First-principles data

formula; symmetry; functional; computed band gap [eV]
AlNbZn₂; P4/mmm, No. 123; r2SCAN; 0.00